beta′-Mg₉Si₅, Ge-for-Si substitution (site 2 of 3), 1/10 substitution / GGA-PBEsol / density of states within about 0.4 eV of the Fermi level 0.130 states/eV per atom
FrAlGe (space group P4/nmm), (101) surface, 7.9 Å film / r²SCAN / density of states within about 0.2 eV of the Fermi level 0.120 states/eV per atom